Relaxed structures from a DFT study of Co on Ga's site in Ga3AlP4 (P-43m)

They can include metastable forms and reference structures, such as a clean host or a free molecule. Learned potentials proposed many of the starting structures, and made any amorphous part.

A periodic cell (Al12CoGa35P48, charge +1, atomic moments summing to 1.1 μB), relaxed in r2SCAN:
96
Lattice="5.4595 10.9189 5.4595 5.4595 5.4595 -10.9189 -5.4595 10.9189 -5.4595" pbc="T T T"
P 1.308 17.838 -14.921
Ga 0 13.658 -13.648
Ga 2.719 16.413 -13.636
P 4.101 12.272 -12.273
P 1.37 15.019 -12.285
P 4.074 23.187 -12.281
Al 5.44 5.506 -10.889
Ga 2.728 8.213 -10.92
Al -0.006 10.923 -10.917
Al 5.452 10.895 -10.901
Ga 2.733 13.654 -10.918
Al 0.018 16.411 -10.938
Ga 2.733 19.106 -10.916
P 1.368 12.28 -9.553
P 6.815 12.275 -9.552
P -1.366 15.034 -9.571
P 4.093 20.477 -9.554
P 6.817 23.206 -9.554
P 4.148 9.464 -9.485
P 4.098 15.014 -9.549
P 1.372 17.745 -9.547
Ga 2.75 5.503 -8.209
Ga -0.007 8.197 -8.189
Co 5.452 8.199 -8.192
Ga -2.743 10.93 -8.189
Ga 2.737 10.91 -8.193
Ga 8.165 10.892 -8.201
Ga 5.46 13.648 -8.187
Ga 0 13.67 -8.191
Ga 2.736 16.381 -8.183
Ga 8.188 16.384 -8.187
Ga 0.003 19.108 -8.187
Ga 5.459 19.111 -8.188
Ga 2.726 21.838 -8.192
P 4.175 6.915 -6.887
P 6.771 9.43 -6.888
P 1.358 9.565 -6.827
P -1.38 12.291 -6.819
P 4.1 12.274 -6.828
P 1.369 15.018 -6.82
P 6.824 15.018 -6.825
P 4.098 17.748 -6.819
P 9.548 17.761 -6.823
P 1.361 20.476 -6.824
P 6.821 20.487 -6.828
P 4.096 23.205 -6.83
Ga 2.735 2.739 -5.47
Ga -2.742 8.199 -5.454
Ga 2.738 8.217 -5.474
Al -0.008 10.933 -5.452
Al 5.45 10.88 -5.489
Ga 2.731 13.647 -5.459
Ga 8.183 13.649 -5.464
Al 0.006 16.389 -5.453
Al 5.46 16.382 -5.46
Ga 2.729 19.115 -5.458
Ga -2.743 13.677 -5.45
P 1.369 6.829 -4.109
P -1.379 9.569 -4.093
P 4.095 9.554 -4.09
P 1.368 12.286 -4.095
P 6.822 12.264 -4.122
P -1.359 15.014 -4.092
P 4.093 15.019 -4.097
P 9.551 15.023 -4.096
P 1.362 17.759 -4.085
P 6.821 17.763 -4.102
P 4.086 20.483 -4.088
Ga -0.002 2.737 -2.734
Ga -2.728 5.465 -2.733
Ga 2.736 5.474 -2.734
Ga 0 8.204 -2.726
Ga 2.735 10.93 -2.726
Ga 0.004 13.648 -2.725
Ga 5.466 13.651 -2.748
Ga 2.726 16.386 -2.728
Ga -0.017 19.117 -2.72
P 1.36 4.103 -1.37
P 4.098 6.825 -1.359
P 1.372 9.557 -1.362
P -1.351 12.283 -1.354
P 4.105 12.296 -1.365
P 1.366 15.017 -1.369
P 6.843 15.035 -1.381
P 4.089 17.757 -1.365
P 1.35 20.5 -1.343
Ga 2.731 8.186 0.002
Al 0.009 10.917 0.01
Al 5.462 10.924 -0.002
Ga 2.731 13.655 -0.001
Al -0.002 16.375 -0.001
Al 5.459 16.387 -0.013
P 4.091 9.561 1.365
P 1.368 12.29 1.367
P 6.821 12.299 1.358
P 4.099 15.023 1.358

A periodic cell (Al6CoGa17P24, charge +2), relaxed in HSE06:
48
Lattice="-5.4595 -5.4595 5.4595 -5.4595 5.4595 5.4595 -5.4595 0 -10.9189" pbc="T T T"
P -6.746 1.476 -6.926
Ga -8.192 -2.668 -5.467
Al -5.402 0.036 -5.487
Ga -8.181 2.79 -5.453
Al -10.874 -0.01 -5.449
P -6.807 -1.335 -4.132
P -9.539 1.374 -4.111
P -9.646 -3.967 -3.977
P -12.179 -1.475 -3.98
Ga -8.179 0.003 -2.787
Co -10.926 -2.726 -2.718
Ga -13.649 -0.001 -2.675
Ga -2.728 -0.011 -2.73
Ga -10.916 2.74 -2.73
Ga -5.468 2.727 -2.697
P -9.654 -1.474 -1.48
P -4.093 -1.376 -1.376
P -6.849 1.335 -1.361
P -9.549 4.084 -1.358
P -15.029 -1.332 -1.324
P -12.296 1.378 -1.347
Ga -8.183 -2.786 -0.008
Al -10.962 -0.012 -0.013
Al -5.46 -0.017 -0.013
Al -0.053 0.038 0.029
Ga -8.178 2.716 0.012
P -6.841 -1.372 1.334
P -9.544 1.322 1.334
P -9.561 -4.079 1.382
P -12.294 -1.338 1.39
P -4.123 1.37 1.372
P -6.82 4.084 1.377
Ga -5.443 -2.737 2.694
Ga -8.184 -0.022 2.727
Ga -2.715 0.018 2.669
Ga -10.897 2.725 2.691
Ga -13.661 0.022 2.791
Ga -5.474 2.728 2.765
P -6.812 -4.079 4.078
P -9.531 -1.369 4.121
P -4.085 -1.342 4.075
P -6.825 1.323 4.12
P -12.249 1.371 4.087
Ga -8.193 2.715 5.444
Ga -8.189 -2.784 5.464
Al -10.914 -0.018 5.472
P -9.522 1.333 6.817
P -6.825 4.084 6.819

A periodic cell (Al6CoGa17P24, charge +2), relaxed in HSE06:
48
Lattice="-5.4595 -5.4595 5.4595 -5.4595 5.4595 5.4595 -5.4595 0 -10.9189" pbc="T T T"
P -6.816 1.413 -6.855
Ga -8.176 -2.687 -5.48
Al -10.89 -0.004 -5.458
Al -5.413 0.024 -5.474
Ga -8.197 2.769 -5.441
P -9.568 -4.036 -4.053
P -6.812 -1.348 -4.122
P -9.554 1.364 -4.096
P -12.259 -1.411 -4.049
Ga -8.169 0.008 -2.772
Co -10.922 -2.725 -2.722
Ga -13.661 0.006 -2.689
Ga -2.726 -0.007 -2.731
Ga -10.916 2.743 -2.729
Ga -5.458 2.724 -2.713
P -9.574 -1.411 -1.41
P -4.085 -1.372 -1.374
P -12.281 1.367 -1.361
P -6.834 1.351 -1.362
P -9.548 4.092 -1.361
P -15.024 -1.345 -1.333
Ga -8.169 -2.772 0.004
Al -10.944 -0.004 -0.003
Al -5.456 -0.014 -0.016
Al -0.045 0.025 0.018
Ga -8.182 2.72 0.005
P -6.825 -1.363 1.347
P -9.552 -4.084 1.373
P -12.285 -1.352 1.379
P -9.539 1.339 1.35
P -4.118 1.368 1.368
P -6.825 4.085 1.374
Ga -5.453 -2.739 2.71
Ga -8.186 -0.021 2.729
Ga -2.728 0.009 2.685
Ga -10.901 2.727 2.708
Ga -13.647 0.009 2.774
Ga -5.471 2.729 2.75
P -6.821 -4.083 4.088
P -9.55 -1.363 4.111
P -4.094 -1.354 4.084
P -6.829 1.339 4.107
P -12.256 1.369 4.09
Ga -8.202 -2.77 5.453
Al -10.919 -0.014 5.474
Ga -8.19 2.718 5.451
P -9.538 1.349 6.819
P -6.828 4.091 6.823

A periodic cell (Al6CoGa17P24, net moment 2 μB), relaxed in HSE06:
48
Lattice="-5.4595 -5.4595 5.4595 -5.4595 5.4595 5.4595 -5.4595 0 -10.9189" pbc="T T T"
P -6.818 -1.343 -9.551
Ga -8.173 0.043 -8.194
P -9.523 -1.36 -6.825
P -6.832 1.452 -6.822
Ga -8.148 -2.738 -5.482
Al -5.446 0.041 -5.483
Al -10.909 -5.418 -5.439
Al -10.918 -0.045 -5.442
Ga -8.228 2.739 -5.438
P -9.546 -4.019 -4.095
P -12.29 -1.442 -4.085
P -6.802 -1.353 -4.113
P -9.573 1.346 -4.082
P -4.092 1.366 -4.087
Co -10.91 -2.729 -2.732
Ga -13.633 -0.039 -2.726
Ga -8.209 -0.046 -2.736
Ga -2.724 -0.002 -2.729
Ga -10.918 2.74 -2.73
Ga -5.473 2.726 -2.732
P -6.815 -4.085 -1.36
P -9.566 -1.436 -1.351
P -4.086 -1.364 -1.356
P -12.259 1.346 -1.381
P -6.842 1.344 -1.379
P -9.549 4.117 -1.376
Ga -8.171 -2.731 0.023
Al -10.917 -0.035 -0.007
Al -5.464 0.001 -0.002
Ga -8.192 2.731 -0.014
P -9.551 1.353 1.347
P -12.302 -1.365 1.373
P -6.813 -1.362 1.371
P -4.102 1.369 1.353
P -6.824 4.092 1.36
Ga -5.442 -2.724 2.732
Ga -13.655 0.043 2.718
Ga -8.19 -0.002 2.731
Ga -10.901 2.73 2.724
Ga -5.47 2.72 2.735
P -6.814 -4.093 4.089
P -9.565 -1.365 4.092
P -6.823 1.346 4.117
P -4.122 4.102 4.104
Ga -8.202 -2.735 5.434
Al -10.914 0.006 5.46
Ga -8.183 2.728 5.474
P -9.539 1.35 6.841

A periodic cell (Al6CoGa17P24, charge -1, net moment 3 μB), relaxed in HSE06 with forces of up to 0.15 eV/Å left:
48
Lattice="-5.4595 -5.4595 5.4595 -5.4595 5.4595 5.4595 -5.4595 0 -10.9189" pbc="T T T"
P -6.818 -1.356 -9.552
Ga -8.174 0.006 -8.159
P -9.557 -1.365 -6.81
P -6.795 1.38 -6.845
Al -5.483 0.008 -5.468
Ga -8.173 2.701 -5.475
Ga -8.201 -2.757 -5.445
P -9.579 -4.078 -4.072
P -12.255 -1.387 -4.076
P -6.831 -1.364 -4.093
P -9.552 1.36 -4.095
Co -10.917 -2.73 -2.729
Ga -5.47 -2.726 -2.727
Ga -8.205 -0.014 -2.708
Ga -2.727 0.006 -2.73
Ga -10.917 2.724 -2.73
P -15.001 -1.362 -1.365
P -9.577 -1.387 -1.383
P -4.091 -1.364 -1.361
P -12.281 1.36 -1.363
P -6.816 1.367 -1.364
P -9.558 4.103 -1.365
Ga -8.201 -2.707 -0.016
Al -16.351 0.008 0.011
Al -10.897 -0.01 -0.016
Al -5.456 0.004 0.005
Ga -8.193 2.732 -0.007
P -12.278 -1.365 1.35
P -9.552 -4.098 1.356
P -6.82 -1.363 1.369
P -9.557 1.372 1.368
P -4.084 1.359 1.363
P -6.822 4.094 1.362
Ga -10.918 -2.728 2.718
Ga -5.457 -2.728 2.74
Ga -13.661 0.005 2.699
Ga -8.188 0.005 2.73
Ga -5.443 2.733 2.728
P -6.822 -4.097 4.104
P -9.556 -1.363 4.092
P -12.291 1.359 4.095
P -6.816 1.371 4.091
Ga -8.172 -2.706 5.474
Al -10.919 0.006 5.456
Al -5.476 -0.01 5.477
Ga -8.18 2.731 5.466
P -9.556 1.367 6.824
Ga -8.167 -0.014 8.167

A periodic cell (Al6CoGa17P24, charge -2, net moment 2 μB), relaxed in HSE06:
48
Lattice="-5.4595 -5.4595 5.4595 -5.4595 5.4595 5.4595 -5.4595 0 -10.9189" pbc="T T T"
P -6.816 -1.342 -9.551
Ga -8.171 0.02 -8.134
P -9.562 -1.366 -6.808
P -6.815 1.396 -6.825
Ga -8.192 -2.769 -5.456
Al -5.51 0.021 -5.47
Ga -8.181 2.686 -5.465
Al -10.955 -0.033 -5.415
P -9.549 -4.075 -4.103
P -6.834 -1.367 -4.088
P -9.566 1.357 -4.083
P -12.209 -1.422 -4.029
Ga -13.6 -0.039 -2.773
Co -10.908 -2.845 -2.739
Ga -5.476 -2.726 -2.726
Ga -8.235 -0.039 -2.686
Ga -2.728 0.02 -2.729
Ga -10.916 2.726 -2.73
P -6.841 -4.091 -1.359
P -15 -1.369 -1.371
P -9.628 -1.42 -1.426
P -4.096 -1.355 -1.36
P -12.267 1.359 -1.376
P -6.822 1.37 -1.371
P -9.56 4.119 -1.365
Ga -8.232 -2.667 -0.039
Al -16.327 0.017 0.009
Al -10.881 -0.032 -0.041
Al -5.456 0.02 0.009
Ga -8.196 2.742 -0.012
P -9.551 -4.094 1.349
P -12.272 -1.37 1.35
P -6.821 -1.357 1.365
P -9.563 1.374 1.363
P -4.074 1.368 1.361
P -6.82 4.103 1.362
Ga -10.915 -2.725 2.717
Ga -5.459 -2.724 2.743
Ga -13.659 0.016 2.677
Ga -8.188 0.017 2.73
Ga -5.44 2.732 2.727
P -6.823 -4.093 4.111
P -9.554 -1.357 4.097
P -6.812 1.373 4.099
Ga -8.143 -2.668 5.499
Al -10.92 0.02 5.453
Ga -8.179 2.742 5.471
P -9.553 1.37 6.831

A periodic cell (Al6CoGa17P24, charge -4), relaxed in HSE06:
48
Lattice="-5.4595 -5.4595 5.4595 -5.4595 5.4595 5.4595 -5.4595 0 -10.9189" pbc="T T T"
P -6.801 -1.326 -9.534
Ga -8.12 0.047 -8.06
P -6.664 1.493 -6.948
P -9.545 -1.376 -6.766
Al -5.548 0.047 -5.499
Ga -8.112 2.62 -5.526
Ga -8.242 -2.837 -5.377
Al -10.962 -0.065 -5.371
P -6.848 -1.367 -4.086
P -9.548 1.345 -4.087
P -9.688 -3.968 -3.956
P -12.133 -1.495 -3.96
Ga -13.556 -0.065 -2.793
Co -10.906 -2.726 -2.724
Ga -5.488 -2.718 -2.721
Ga -8.263 -0.066 -2.651
Ga -2.722 0.036 -2.722
Ga -10.907 2.706 -2.721
P -9.684 -1.496 -1.482
P -6.858 -4.09 -1.363
P -14.969 -1.369 -1.355
P -12.268 1.347 -1.359
P -6.804 1.391 -1.364
P -9.557 4.136 -1.365
P -4.094 -1.34 -1.347
Ga -8.25 -2.637 -0.06
Al -10.852 -0.061 -0.072
Al -5.446 0.048 0.035
Ga -8.194 2.76 -0.014
Al -16.271 0.045 0.06
P -9.549 -4.095 1.339
P -12.269 -1.376 1.32
P -6.809 -1.338 1.388
P -9.56 1.385 1.365
P -4.037 1.371 1.381
P -6.808 4.118 1.366
Ga -13.695 0.046 2.617
Ga -10.907 -2.704 2.702
Ga -8.177 0.048 2.742
Ga -5.411 2.742 2.738
Ga -5.453 -2.705 2.776
P -6.81 -4.099 4.136
P -9.551 -1.337 4.092
P -6.794 1.39 4.118
Al -10.914 0.046 5.446
Ga -8.103 -2.637 5.532
Ga -8.167 2.761 5.491
P -9.556 1.39 6.842

A periodic cell (Al6CoGa17P24, charge -4), relaxed in HSE06 with forces of up to 0.27 eV/Å left:
48
Lattice="-5.4595 -5.4595 5.4595 -5.4595 5.4595 5.4595 -5.4595 0 -10.9189" pbc="T T T"
P -6.803 -1.323 -9.539
Ga -8.167 0.039 -8.131
P -9.55 -1.356 -6.807
P -6.82 1.413 -6.8
Ga -8.17 -2.761 -5.46
Al -5.491 0.039 -5.46
Al -10.868 -5.421 -5.443
Al -10.942 -0.024 -5.412
Ga -8.189 2.698 -5.443
P -9.548 -4.037 -4.1
P -6.815 -1.355 -4.09
P -9.557 1.361 -4.066
P -12.184 -1.427 -4.021
Ga -13.589 -0.035 -2.774
Co -10.903 -2.889 -2.704
Ga -5.463 -2.721 -2.723
Ga -8.216 -0.034 -2.672
Ga -2.72 0.022 -2.721
Ga -10.907 2.733 -2.723
P -6.826 -4.083 -1.352
P -14.997 -1.352 -1.357
P -9.625 -1.423 -1.427
P -4.088 -1.348 -1.353
P -12.255 1.362 -1.373
P -6.816 1.379 -1.358
P -9.554 4.136 -1.363
Ga -8.218 -2.661 -0.033
Al -10.87 -0.026 -0.03
Al -5.446 0.023 0.012
Ga -8.194 2.755 -0.004
P -9.542 -4.077 1.363
P -12.27 -1.354 1.362
P -6.809 -1.347 1.367
P -9.552 1.375 1.367
P -4.075 1.379 1.369
P -6.812 4.111 1.373
Ga -10.91 -2.713 2.73
Ga -5.447 -2.718 2.744
Ga -13.657 0.044 2.683
Ga -8.18 0.013 2.739
Ga -5.436 2.74 2.742
P -6.817 -4.079 4.113
P -9.551 -1.347 4.114
P -6.806 1.371 4.11
Ga -8.139 -2.662 5.508
Al -10.915 0.023 5.467
Ga -8.163 2.755 5.479
P -9.538 1.375 6.832

A periodic cell (Al6CoGa17P24, charge -3, net moment 1 μB), relaxed in HSE06:
48
Lattice="-5.4595 -5.4595 5.4595 -5.4595 5.4595 5.4595 -5.4595 0 -10.9189" pbc="T T T"
P -6.802 -1.337 -9.541
Ga -8.153 0.039 -8.122
P -6.769 1.432 -6.856
P -9.55 -1.358 -6.796
Al -5.506 0.042 -5.469
Ga -8.164 2.663 -5.476
Ga -8.185 -2.774 -5.449
P -9.531 -4.102 -4.111
P -6.834 -1.355 -4.087
P -9.558 1.356 -4.086
P -12.22 -1.412 -4.024
Co -10.852 -2.809 -2.78
Ga -5.474 -2.714 -2.728
Ga -8.229 -0.027 -2.671
Ga -2.723 0.007 -2.719
Ga -10.906 2.712 -2.728
P -6.837 -4.083 -1.353
P -14.996 -1.372 -1.366
P -9.625 -1.412 -1.404
P -4.097 -1.353 -1.352
P -12.264 1.361 -1.367
P -6.816 1.375 -1.357
P -9.563 4.125 -1.364
Ga -8.23 -2.662 -0.026
Al -16.33 0.016 0.002
Al -10.876 -0.021 -0.018
Al -5.45 0.013 0.017
Ga -8.2 2.756 -0.009
P -9.544 -4.094 1.362
P -12.273 -1.374 1.352
P -6.815 -1.351 1.376
P -9.554 1.379 1.372
P -4.064 1.366 1.365
P -6.818 4.107 1.372
Ga -10.914 -2.717 2.718
Ga -13.643 0.017 2.693
Ga -8.186 0.004 2.739
Ga -5.43 2.737 2.729
Ga -5.447 -2.707 2.752
P -6.814 -4.087 4.113
P -9.558 -1.353 4.102
P -6.812 1.378 4.101
Ga -8.142 -2.66 5.502
Al -10.92 0.014 5.46
Al -5.505 -0.026 5.501
Ga -8.169 2.758 5.481
P -9.554 1.379 6.83
Ga -8.151 -0.024 8.15

A periodic cell (Al6CoGa17P24, net moment 4 μB), relaxed in HSE06:
48
Lattice="-5.4595 -5.4595 5.4595 -5.4595 5.4595 5.4595 -5.4595 0 -10.9189" pbc="T T T"
P -6.821 -1.358 -9.554
P -6.832 1.401 -6.852
P -9.556 -1.362 -6.816
P -9.562 4.104 -6.807
Ga -8.18 -2.729 -5.464
Al -5.457 0.025 -5.483
Ga -8.195 2.731 -5.455
Al -10.917 -5.434 -5.436
Al -10.923 -0.025 -5.433
P -9.547 -4.055 -4.064
P -12.29 -1.401 -4.056
P -6.812 -1.356 -4.112
P -9.561 1.362 -4.095
Co -10.916 -2.733 -2.725
Ga -13.651 0 -2.719
Ga -8.181 0 -2.743
Ga -2.728 -0.003 -2.73
Ga -10.918 2.734 -2.729
P -9.543 -1.398 -1.4
P -4.093 -1.365 -1.36
P -12.274 1.362 -1.363
P -6.819 1.362 -1.369
P -9.552 4.101 -1.365
Ga -8.181 -2.732 -0.004
Al -10.911 -0.024 -0.025
Al -5.456 0.004 0.003
Ga -8.188 2.727 -0.005
P -9.551 1.348 1.35
P -9.549 -4.097 1.358
P -12.279 -1.362 1.359
P -6.818 -1.365 1.362
P -4.099 1.369 1.371
P -6.821 4.094 1.362
Ga -10.914 -2.731 2.723
Ga -5.46 -2.731 2.735
Ga -13.643 0.005 2.728
Ga -8.187 -0.006 2.73
Ga -2.731 0.002 2.73
Ga -10.908 2.731 2.716
Ga -5.465 2.731 2.743
P -6.824 -4.096 4.101
P -9.557 -1.365 4.097
P -6.82 1.348 4.11
P -12.273 1.369 4.089
Ga -8.192 -2.731 5.462
Al -10.918 0.004 5.458
Ga -8.185 2.727 5.463
P -9.555 1.363 6.828

A periodic cell (Al6CoGa17P24, charge +1, net moment 3 μB), relaxed in HSE06:
48
Lattice="-5.4595 -5.4595 5.4595 -5.4595 5.4595 5.4595 -5.4595 0 -10.9189" pbc="T T T"
P -6.817 -1.344 -9.549
P -9.532 -1.351 -6.818
P -6.851 1.473 -6.842
Ga -8.134 -2.709 -5.496
Al -5.419 0.055 -5.491
Al -10.936 -5.406 -5.433
Al -10.91 -0.042 -5.433
Ga -8.236 2.768 -5.426
P -9.521 -4.002 -4.072
P -12.311 -1.462 -4.061
P -6.8 -1.334 -4.126
P -9.571 1.35 -4.084
Ga -8.191 -0.023 -2.758
Co -10.914 -2.742 -2.74
Ga -13.65 -0.015 -2.706
Ga -2.722 -0.006 -2.727
Ga -10.916 2.746 -2.73
Ga -5.474 2.718 -2.728
P -9.554 -1.464 -1.376
P -4.08 -1.371 -1.359
P -6.844 1.339 -1.372
P -12.26 1.35 -1.379
P -9.548 4.114 -1.376
Ga -8.147 -2.754 0.029
Al -10.929 -0.037 -0.017
Al -5.464 -0.01 -0.008
Ga -8.195 2.724 -0.008
P -9.553 1.336 1.341
P -9.546 -4.089 1.375
P -12.295 -1.358 1.372
P -6.812 -1.363 1.372
P -4.12 1.366 1.359
P -6.829 4.085 1.364
Ga -5.439 -2.729 2.725
Ga -13.634 0.03 2.749
Ga -8.192 -0.01 2.73
Ga -2.73 0.032 2.697
Ga -10.894 2.733 2.713
Ga -5.478 2.725 2.748
P -6.816 -4.084 4.089
P -9.569 -1.367 4.089
P -6.824 1.331 4.122
P -12.256 1.37 4.096
P -4.124 4.122 4.117
Ga -8.227 -2.756 5.427
Al -10.913 -0.005 5.468
Ga -8.18 2.723 5.469
P -9.537 1.347 6.834

A periodic cell (Al6CoGa17P24, charge +1, net moment 1 μB), relaxed in HSE06:
48
Lattice="-5.4595 -5.4595 5.4595 -5.4595 5.4595 5.4595 -5.4595 0 -10.9189" pbc="T T T"
P -6.82 -1.349 -9.547
P -6.851 1.452 -6.854
P -9.552 -1.362 -6.819
P -9.576 4.116 -6.795
Ga -8.159 -2.721 -5.479
Al -5.435 0.043 -5.501
Al -10.923 -5.415 -5.42
Al -10.899 -0.03 -5.426
Ga -8.216 2.752 -5.442
P -9.522 -4.015 -4.054
P -6.803 -1.341 -4.134
P -9.562 1.367 -4.09
P -12.291 -1.411 -4.02
Ga -8.174 -0.004 -2.773
Co -10.913 -2.767 -2.738
Ga -13.667 0.004 -2.697
Ga -2.723 -0.004 -2.727
Ga -10.917 2.741 -2.729
Ga -5.451 2.719 -2.724
P -9.559 -1.408 -1.416
P -4.088 -1.372 -1.371
P -12.272 1.367 -1.373
P -6.834 1.351 -1.373
P -9.546 4.108 -1.376
Ga -8.172 -2.769 -0.014
Al -10.942 -0.027 -0.025
Al -5.46 -0.006 -0.012
Ga -8.19 2.727 -0.007
P -6.832 -1.363 1.347
P -9.55 1.338 1.34
P -9.548 -4.093 1.362
P -12.277 -1.37 1.368
P -4.12 1.357 1.374
P -6.824 4.084 1.373
Ga -5.46 -2.731 2.723
Ga -13.632 0.009 2.728
Ga -8.191 -0.012 2.729
Ga -2.733 0.014 2.719
Ga -10.906 2.734 2.704
Ga -5.47 2.726 2.757
P -6.817 -4.086 4.103
P -9.548 -1.365 4.113
P -6.827 1.333 4.123
P -12.256 1.359 4.082
Ga -8.201 -2.763 5.473
Al -10.918 -0.004 5.472
Ga -8.184 2.729 5.466
P -9.547 1.36 6.831

A periodic cell (Al6CoGa17P24, charge +2), relaxed in DD-RSH-CAM:
48
Lattice="-5.4595 -5.4595 5.4595 -5.4595 5.4595 5.4595 -5.4595 0 -10.9189" pbc="T T T"
P -6.799 1.401 -6.88
Ga -8.2 -2.684 -5.467
Al -10.903 -0.001 -5.463
Al -5.391 0.017 -5.481
Ga -8.191 2.783 -5.459
Al -10.953 -5.406 -5.411
P -6.809 -1.345 -4.12
P -9.556 1.374 -4.115
P -12.236 -1.415 -4.045
P -9.631 -3.958 -3.948
Ga -8.173 0.021 -2.799
Co -10.966 -2.708 -2.691
Ga -13.639 0.006 -2.681
Ga -2.723 -0.011 -2.731
Ga -10.918 2.742 -2.722
Ga -5.469 2.731 -2.718
P -9.593 -1.459 -1.473
P -4.093 -1.368 -1.37
P -6.83 1.335 -1.36
P -9.537 4.091 -1.364
P -15.03 -1.312 -1.319
P -12.289 1.378 -1.34
Ga -8.167 -2.78 -0.015
Al -10.932 -0.024 -0.034
Al -5.465 -0.027 -0.006
Ga -8.171 2.718 0.01
P -6.839 -1.377 1.34
P -9.547 1.323 1.327
P -9.557 -4.085 1.372
P -12.283 -1.339 1.368
P -4.129 1.36 1.372
P -6.811 4.091 1.371
Ga -5.452 -2.74 2.7
Ga -8.181 -0.014 2.724
Ga -2.732 -0.009 2.694
Ga -10.89 2.711 2.701
Ga -13.653 0.029 2.761
Ga -5.47 2.741 2.764
P -6.807 -4.085 4.092
P -9.536 -1.37 4.113
P -4.108 -1.356 4.089
P -12.237 1.348 4.097
P -6.822 1.342 4.109
Ga -8.186 2.718 5.448
Ga -8.199 -2.793 5.461
Al -10.902 -0.023 5.473
P -9.531 1.338 6.817
P -6.82 4.095 6.82

A periodic cell (Al6CoGa17P24, charge +2), relaxed in DD-RSH-CAM:
48
Lattice="-5.4595 -5.4595 5.4595 -5.4595 5.4595 5.4595 -5.4595 0 -10.9189" pbc="T T T"
P -6.868 1.338 -6.78
P -9.56 4.104 -6.806
Ga -8.165 -2.703 -5.484
Al -10.896 0.011 -5.471
Al -5.416 0.003 -5.454
Ga -8.211 2.753 -5.434
P -9.51 -4.117 -4.133
P -6.813 -1.358 -4.108
P -9.569 1.357 -4.086
Ga -8.165 0.013 -2.756
Co -10.911 -2.729 -2.73
Ga -2.727 -0.009 -2.729
Ga -10.919 2.744 -2.728
Ga -5.451 2.721 -2.724
P -4.09 -1.363 -1.361
P -12.272 1.357 -1.369
P -6.819 1.362 -1.36
P -9.55 4.097 -1.361
P -9.516 -1.34 -1.329
Ga -8.164 -2.759 0.017
Al -10.938 0.011 0.012
Al -5.456 -0.005 -0.013
Al -0.038 0.004 -0.001
Ga -8.183 2.726 -0.001
P -9.55 -4.093 1.369
P -12.275 -1.361 1.366
P -6.807 -1.352 1.357
P -1.366 -1.364 1.359
P -9.539 1.354 1.36
P -4.112 1.363 1.362
P -6.824 4.095 1.367
Ga -5.463 -2.739 2.723
Ga -8.186 -0.017 2.729
Ga -2.736 -0.003 2.692
Ga -10.902 2.726 2.727
Ga -5.468 2.73 2.73
Ga -13.636 -0.003 2.765
P -6.824 -4.093 4.096
P -9.567 -1.352 4.1
P -4.102 -1.36 4.095
P -12.26 1.365 4.099
P -6.826 1.354 4.094
Ga -8.209 -2.757 5.442
Al -10.922 -0.008 5.473
Ga -8.188 2.72 5.454
P -6.859 -1.341 6.793
P -9.559 1.366 6.814
Ga -8.21 0.014 8.212

A periodic cell (Al6CoGa17P24, charge +1, net moment 1 μB), relaxed in DD-RSH-CAM:
48
Lattice="-5.4595 -5.4595 5.4595 -5.4595 5.4595 5.4595 -5.4595 0 -10.9189" pbc="T T T"
P -6.801 -1.339 -9.57
P -9.554 -1.354 -6.82
P -6.868 1.382 -6.787
Al -10.899 -5.432 -5.462
Ga -8.173 -2.749 -5.492
Al -10.903 0.001 -5.462
Al -5.435 0.018 -5.472
Ga -8.214 2.743 -5.437
P -9.528 -4.075 -4.113
P -6.825 -1.358 -4.134
P -9.576 1.361 -4.086
P -4.089 1.363 -4.093
Ga -8.175 -0.001 -2.765
Co -10.908 -2.735 -2.741
Ga -5.463 -2.714 -2.736
Ga -2.723 -0.007 -2.729
Ga -10.92 2.749 -2.73
Ga -5.456 2.722 -2.736
P -4.096 -1.363 -1.366
P -12.261 1.36 -1.384
P -6.821 1.354 -1.365
P -9.553 4.115 -1.372
P -9.528 -1.321 -1.315
Ga -8.173 -2.76 0.002
Al -10.936 0.015 0.012
Al -5.461 -0.012 -0.01
Ga -8.189 2.736 -0.017
P -12.272 -1.365 1.362
P -6.82 -1.358 1.361
P -4.117 1.35 1.358
P -9.553 1.378 1.359
P -6.821 4.089 1.365
Ga -5.456 -2.729 2.726
Ga -13.644 0.009 2.709
Ga -8.196 -0.001 2.722
Ga -2.72 0.007 2.709
Ga -5.461 2.724 2.73
P -6.817 -4.09 4.093
P -9.559 -1.358 4.097
P -12.269 1.36 4.086
P -6.833 1.355 4.103
P -4.109 4.094 4.101
Ga -8.203 -2.761 5.451
Al -10.93 -0.006 5.458
Ga -8.184 2.741 5.466
P -6.881 -1.328 6.806
P -9.567 1.368 6.804
Ga -8.22 0.019 8.204

A periodic cell (Al6CoGa17P24, net moment 2 μB), relaxed in DD-RSH-CAM with forces of up to 0.17 eV/Å left:
48
Lattice="-5.4595 -5.4595 5.4595 -5.4595 5.4595 5.4595 -5.4595 0 -10.9189" pbc="T T T"
P -6.801 -1.344 -9.561
P -9.546 -1.355 -6.805
P -6.859 1.356 -6.764
Al -10.894 -5.436 -5.463
Ga -8.169 -2.757 -5.474
Al -5.427 0.01 -5.453
Ga -8.216 2.744 -5.44
P -9.533 -4.094 -4.113
P -6.82 -1.36 -4.111
P -9.576 1.344 -4.091
Co -10.912 -2.731 -2.733
Ga -5.45 -2.719 -2.722
Ga -8.204 -0.028 -2.733
Ga -2.713 -0.005 -2.724
Ga -10.918 2.734 -2.729
Ga -5.47 2.717 -2.743
P -4.089 -1.358 -1.353
P -12.264 1.348 -1.38
P -6.828 1.347 -1.363
P -9.551 4.111 -1.376
P -9.546 -1.376 -1.304
Ga -8.163 -2.728 0.019
Al -10.911 -0.001 0.004
Al -5.462 -0.007 0.002
Ga -8.196 2.732 -0.011
P -4.105 1.361 1.348
P -9.537 -4.099 1.374
P -12.276 -1.365 1.361
P -6.809 -1.361 1.378
P -9.56 1.371 1.364
P -6.817 4.092 1.352
Ga -5.445 -2.722 2.739
Ga -13.642 0.019 2.706
Ga -8.197 -0.001 2.73
Ga -2.722 0.015 2.715
Ga -5.459 2.728 2.724
P -6.815 -4.088 4.101
P -9.577 -1.369 4.084
P -12.271 1.365 4.099
P -6.82 1.362 4.092
P -4.105 4.099 4.09
Ga -8.201 -2.718 5.442
Al -10.915 0.003 5.457
Al -5.483 -0.015 5.465
Ga -8.177 2.734 5.467
P -6.857 -1.375 6.808
P -9.559 1.37 6.821
Ga -8.188 -0.007 8.171
